## amorphous SiO2 with 4.1 OH per nm², reaction O-H* + Ru(EtCp)2 → O-Ru(EtCp)* + EtCpH (Ru(EtCp)2 = bis(ethylcyclopentadienyl)ruthenium) at a full inhibitor layer of benzotriazole (bound by benzotriazole + OH* → C6H4N3* + H2O; 2.1 per nm²), less one molecule per cell,, 1.45 nm² cell, gas at 10 Pa
transition-state theory on ωB97M-V//r²SCAN+rVV10 results
remark: not checked against measurements; one patch of a glass that a learned potential made; the product can fall back, so it assumes a further step that takes 1 s; the reference layer relaxed to a lower form; the slab has a lower form; with estimated vibrations
log10(net TOF / s⁻¹) at 150 °C, without competing reactions: -16.6
log10(net TOF / s⁻¹) at 250 °C, without competing reactions: -13.2
log10(net TOF / s⁻¹) at 350 °C, without competing reactions: -10.9